DFT results

[r2SCAN+rVV10//rev-vdW-DF2] the reaction Ir(MeCp)(chd)* + O* → Ir(cyclo[C(CH2)CHCHCHCH])(chd)* + OH* on Ir(100), chd: 1,3-cyclohexadiene (remark: the same calculation in rev-vdW-DF2 missed its lab check; an adsorbate's ring lies on the surface, and has nearly left its metal): reaction barrier referenced to the separately adsorbed reactants = 0.95 eV
[optB88-vdW//rev-vdW-DF2] the reaction AlH(CH3)2I* + Cu* → AlH(CH3)I* + Cu(CH3)* on Al/Cu-terminated θ-CuAl2(101) (remark: the same calculation in rev-vdW-DF2 missed its lab check; a bond is so stretched that an adsorbate may be little more than its pieces; the barrier may be far too high, as the path may not begin at the reactant's lowest pose; only an estimate, as no saddle converged; further bonds break past the saddle): reaction barrier referenced to the separately adsorbed reactants = 1.04 eV
[rev-vdW-DF2] the reaction Rh(cod)(Cp)* + O* → Rh(Cp)* + cyclo[CH(O)CH2CH2CHCHCH2CH2CH]* on Rh(100), cod: 1,5-cyclooctadiene (remark: this method missed its lab check; the path may rise further; the barrier may be too low, as DFT didn't follow the whole path; only an estimate, as no saddle converged): reaction barrier referenced to the separately adsorbed reactants = 2.25 eV
[RPBE//rev-vdW-DF2] elementary step Ru(CH₂CHCHCH₂)(CO)₃* + O* ⟶ Ru(CH₂CHCHCH)(CO)₃* + OH* on O-precovered Ru(0001) at 10.1 O per nm², 1.59 nm² cell (remark: a ligand is bound by another atom than usual): reaction barrier referenced to the separately adsorbed reactants = 0.62 eV